{"formula": "hafnon (HfSiO4)", "case": "Ti substitutional on Hf paired with a B substitutional on Si, charge 0, spin 1/2, about Cs symmetry, nucleus: Ti with 8 O at 1.98 to 2.28 Å, part of the defect, 2.03 Å from the atom with the most spin", "xc": "r2SCAN on HSE06 geometries", "remark": "not checked against measurements; a lower, rearranged state exists", "⁴⁷Ti quadrupolar coupling constant [MHz]": 34.2}
{"formula": "rutile TiO2", "sg": "P42/mnm", "case": "Fe on Ti's site, charge -1, spin 5/2, about D2h symmetry, nucleus: Ti with 6 O at 1.90 to 2.05 Å, 3.51 Å from the atom with the most spin, mean of 4 alike", "xc": "DD-PBE0 on HSE06 geometries", "remark": "not checked against measurements", "⁴⁷Ti quadrupolar coupling constant [MHz]": -14.2}